AuPdTi6 (Pm-3, #200) by DFT-LDA => N(E) within ~0.4 eV of EF 1.262 states/eV per atom
Cs2PuO2Br4 (C2/m) by r2SCAN meta-GGA => maximum site-projected spin moment 2.316 Bohr magnetons
MnMgTeO6 (P312, #149) by r2SCAN meta-GGA (remark: not the ground state) => maximum site-projected spin moment 2.611 Bohr magnetons
Cu2NiSr (R-3m, #166) by r²SCAN+rVV10 => volume per atom 18.7 Å^3/atom
CoCu2Al4 (Cm), (010) surface, 5.5 Å film by HISS => N(E) within ~0.2 eV of EF 0.251 states/eV per atom, spin polarization P close to the Fermi level 10.84 %, maximum site-projected spin moment 1.764 Bohr magnetons
Al2RhTa (P4/mmm, #123), (110) surface plane, 16.5-Å-thick slab by HSE06 hybrid DFT => N(E) within ~0.2 eV of EF 0.323 states/eV per atom
V4W3Cr (P4/mmm), (110) surface, 6.4 Å film by r2SCAN meta-GGA => workfunction 4.89 eV
Pd2Co5 (C2/m, #12), (100) surface plane, 8.4-Å-thick slab by PBEsol+SOC (remark: doubtful: it includes the strain energy of another functional's geometry) => E_surf 2.37 J/m^2
Bi2Si3O9 (P63/m, #176) by r2SCAN meta-GGA => formation energy from the elements -2.45 eV per atom
Ga4CuPt2Ba (R-3m, #166), neutral point defect Pt_Ga (10-fold site), 32 atoms per supercell by r2SCAN meta-GGA => N(E) within ~0.4 eV of EF 0.372 states/eV per atom
Al7AgPt5Ru2 (Cm, #8), neutral point defect V_Pt (site 5 of 5), relative to the pure elements, supercell of 45 atoms by r²SCAN+SOC (remark: doubtful: it includes the strain energy of another functional's geometry) => ΔEf 2.90 eV
Co4Si5 (P21/m, #11), point defect Au_Co (site 1 of 4), sublattice concentration 1/16 by HSE06 hybrid DFT => substitution energy 1.23 eV
Na3Ba3PBi2 (P-62m), (10-10) surface, 14.5 Å film by r2SCAN meta-GGA => computed lowest direct band-gap energy E_dir 0.606 eV
BiAuSr2O6 (C2/m, #12), neutral point defect V_Au, 50 atoms per supercell by r2SCAN meta-GGA => total spin moment per cell 3 Bohr magnetons, maximum site-projected spin moment 0.604 Bohr magnetons
IrAsTe (P213, #198), (001) surface plane, 12.3-Å-thick slab by HSE06 hybrid DFT => computed lowest direct band-gap energy E_dir 0.898 eV
UNa2F6 (P321, #150) by r2SCAN meta-GGA => maximum site-projected spin moment 1.945 Bohr magnetons